Simulation summary

PBE0-D3(BJ)/SMD//B3LYP-D4 with no outer waters gives the aqueous conversion of [VO(OH)(H2O)4]⁺ (distorted octahedral, doublet) to [VO(OH)(H2O)3]⁺ (trigonal bipyramidal, doublet) (balanced by liquid water) (remark: not checked against measurements) a standard Gibbs energy change at 25 °C of -4.4 kJ/mol.
ωB97M-V/SMD//B3LYP-D4 with no outer waters predicts that the aqueous conversion of [Sn(H3SiO4)(H2O)4]⁺ (roughly square pyramidal, singlet, ligand bound by 1 O, protonated at O ×3) to [Sn(H3SiO4)(H2O)3]⁺ (seesaw, singlet, ligand bound by 1 O, protonated at O ×3) (balanced by liquid water; ligand, in any protonation state: silicate) (remark: not checked against measurements) has a standard Gibbs energy change at 25 °C of -11.9 kJ/mol.
r²SCAN-D4/SMD//B3LYP-D4 with no outer waters gives the aqueous conversion of [Sn(C2H6O7P2)(H2O)3] (roughly square pyramidal, singlet, ligand bound by 2 phosphoryl O, protonated at alcohol O and phosphoryl O ×2) to [Sn(C2H6O7P2)(H2O)] (seesaw, singlet, ligand bound by 1 alcohol OH and 2 phosphoryl O, protonated at coordinated alcohol O and phosphoryl O ×2) (balanced by liquid water; ligand, in any protonation state: 1-hydroxyethane-1,1-diphosphonate) (remark: not checked against measurements) a standard Gibbs energy change at 25 °C of -4.8 kJ/mol.
r²SCAN-D4/SMD//B3LYP-D4 with no outer waters predicts that [CrO<sub>2</sub>Cl<sub>2</sub>(H<sub>2</sub>O)<sub>2</sub>](aq) (distorted O<sub>h</sub>, singlet) → [CrO<sub>2</sub>Cl<sub>2</sub>(H<sub>2</sub>O)](aq) (TBP, singlet) (balanced by liquid water) (remark: not checked against measurements) has a standard Gibbs energy change at 25 °C of 1.1 kJ/mol.
ωB97M-V/SMD//B3LYP-D4 with no outer waters predicts that the aqueous conversion of [VOCl(H2O)4]⁺ (distorted octahedral, doublet) to [VOCl(H2O)3]⁺ (square pyramidal, doublet) (balanced by liquid water) (remark: not checked against measurements) has a standard Gibbs energy change at 25 °C of 13.1 kJ/mol.
ωB97M-V/SMD//B3LYP-D4 with no outer waters gives the aqueous conversion of [TiF4(H2O)2]⁻ (octahedral, doublet) to [TiF4(H2O)]⁻ (trigonal bipyramidal, doublet) (balanced by liquid water) (remark: not checked against measurements) a standard Gibbs energy change at 25 °C of 13.4 kJ/mol.
PBE0-D3(BJ)/SMD//B3LYP-D4 with no outer waters gives the aqueous conversion of [Hf(C3H2O4)2(H2O)3] (distorted pentagonal bipyramidal, singlet, ligand bound by 4 carboxyl O) to [Hf(C3H2O4)(C3H3O4)(OH)(H2O)2] (pentagonal bipyramidal, singlet, ligand bound by 4 carboxyl O, protonated at carboxyl O) (balanced by liquid water; ligand, in any protonation state: malonate) (remark: not checked against measurements) a standard Gibbs energy change at 25 °C of 5.9 kJ/mol.
ωB97M-V/SMD//B3LYP-D4 with no outer waters predicts that the aqueous conversion of [ZnCl2(H2O)2] (tetrahedral, singlet) to [ZnCl2(H2O)3] (trigonal bipyramidal, singlet) (balanced by liquid water) (remark: not checked against measurements) has a standard Gibbs energy change at 25 °C of 2.5 kJ/mol.
ωB97M-V/SMD//B3LYP-D4 with no outer waters gives the aqueous conversion of [Hf(C2H5O2)(OH)3(H2O)] (distorted octahedral, singlet, ligand bound by 1 alcohol O and 1 alcohol OH, protonated at coordinated alcohol O) to [Hf(C2H5O2)(OH)3(H2O)2] (octahedral, singlet, ligand bound by 1 alcohol O, protonated at alcohol O) (balanced by liquid water; ligand, in any protonation state: ethylene glycol) (remark: not checked against measurements) a standard Gibbs energy change at 25 °C of 8.1 kJ/mol.
r²SCAN-D4/SMD//B3LYP-D4 with no outer waters predicts that the aqueous conversion of [Cu(C2H5O7P2)(OH)(H2O)2]²⁻ (square pyramidal, doublet, ligand bound by 2 phosphoryl O, protonated at alcohol O and phosphoryl O) to [Cu(C2H5O7P2)(OH)(H2O)2]²⁻ (square planar, doublet, ligand bound by 1 phosphoryl O, protonated at alcohol O and phosphoryl O) (ligand, in any protonation state: 1-hydroxyethane-1,1-diphosphonate) (remark: not checked against measurements) has a standard Gibbs energy change at 25 °C of 14.0 kJ/mol.
LC-ωPBE-D3(BJ)/SMD//B3LYP-D4 with no outer waters predicts that the aqueous conversion of [Hg(SO4)(H2O)5] (octahedral, singlet, ligand bound by 1 sulfuryl O) to [Hg(SO4)(H2O)4] (trigonal bipyramidal, singlet, ligand bound by 1 sulfuryl O) (balanced by liquid water; ligand, in any protonation state: sulfate) (remark: not checked against measurements) has a standard Gibbs energy change at 25 °C of -1.4 kJ/mol.
r²SCAN-D4/SMD//B3LYP-D4 with no outer waters predicts that the aqueous conversion of [Ni(NH3)4(H2O)2]²⁺ (octahedral, triplet) to [Ni(NH3)4]²⁺ (square planar, singlet) (balanced by liquid water) (remark: not checked against measurements) has a standard Gibbs energy change at 25 °C of 40.4 kJ/mol.
ωB97M-V/SMD//B3LYP-D4 with no outer waters predicts that the aqueous conversion of [ZrF4(H2O)4] (dodecahedral, singlet) to [ZrF4(H2O)2] (octahedral, singlet) (balanced by liquid water) (remark: not checked against measurements) has a standard Gibbs energy change at 25 °C of -24.8 kJ/mol.
PBE0-D3(BJ)/SMD//B3LYP-D4 with no outer waters gives the aqueous conversion of [Zr(NH3)(OH)2(H2O)5]²⁺ (dodecahedral, singlet) to [Zr(NH3)(OH)2(H2O)3]²⁺ (octahedral, singlet) (balanced by liquid water) (remark: not checked against measurements) a standard Gibbs energy change at 25 °C of -26.7 kJ/mol.
LC-ωPBE-D3(BJ)/SMD//B3LYP-D4 with no outer waters gives the aqueous conversion of [Ru(C5H8NO4)(OH)(H2O)3]⁺ (octahedral, doublet, ligand bound by 1 amine N and 1 carboxyl O, protonated at carboxyl O) to [Ru(C5H7NO4)(H2O)3]⁺ (octahedral, doublet, ligand bound by 1 amine N and 2 carboxyl O) (balanced by liquid water; ligand, in any protonation state: L-glutamate) (remark: not checked against measurements) a standard Gibbs energy change at 25 °C of -11.3 kJ/mol.
LC-ωPBE-D3(BJ)/SMD//B3LYP-D4 with no outer waters predicts that the aqueous conversion of [NiCl3(H2O)3]⁻ (octahedral, triplet) to [NiCl3(H2O)]⁻ (tetrahedral, triplet) (balanced by liquid water) (remark: not checked against measurements) has a standard Gibbs energy change at 25 °C of -1.7 kJ/mol.